DFT results

r2SCAN+rVV10 run on Ta₃Ru₄Al (R3̄m, No. 166), Mn_Ta (8-fold site), substitution level 1/12 finished: substitution energy = -1.0 eV
SevenNet-0 (machine-learned potential) run on Bi₆TeO₁₂ (R3̄, No. 148), Sb_Bi, substitution level 1/12 finished: substitution energy = -0.1 eV
PET-OMat-S (machine-learned potential) run on MgY₂Ag (Fm3̄m, No. 225), Au_Ag, substitution level 1/8 finished: substitution energy = -1.1 eV
DFT-LDA run on Pb6SSe2Te3 (P3m1), Br substituting for Se (site 2 of 2), 1 in 8 (remark: doubtful: it includes the strain energy of another functional's geometry) finished: substitution energy = -0.6 eV
rev-vdW-DF2 run on TaTi₃Si₂Ge₂ (Pmm2, No. 25), Mo_Ta, substitution level 1/4 (remark: doubtful: it includes the strain energy of another functional's geometry) finished: substitution energy = 0.3 eV
r²SCAN run on K2YScTe4 (P2/m), I substituting for Te (next to 3 K, 1 Sc and 2 Y), 1 in 16 finished: substitution energy = 0.4 eV
DFT-LDA run on ordered W₀.₇₅Mo₀.₂₅S₁.₂₅Te₀.₇₅ (P3m1, No. 156), Nb_W (site 1 of 3), substitution level 1/9 (remark: doubtful: it includes the strain energy of another functional's geometry) finished: substitution energy = -1.0 eV
r²SCAN run on ScTi2Ru3 (P4/mmm), Ni substituting for Ru (next to 6 Ru and 8 Ti), 1 in 12 finished: substitution energy = 0.7 eV
r2SCAN+SOC run on titanium(II) oxide (P6̄2m, No. 189), Ta_Ti (6-fold site), substitution level 1/18 finished: substitution energy = 2.5 eV
GGA-PBEsol run on Rb₂NaHgF₆ (I4/m, No. 87), Ba_Rb, substitution level 1/6 finished: substitution energy = -5.4 eV
r2SCAN+SOC run on HfNi2Si2 (I4/mmm), Bi substituting for Hf, 1 in 5 (remark: doubtful: it includes the strain energy of another functional's geometry) finished: substitution energy = 5.0 eV
BLYP run on HfNiCuIn (F4̄3m, No. 216), Ti_Hf, substitution level 1/8 (remark: doubtful: it includes the strain energy of another functional's geometry) finished: substitution energy = 0.3 eV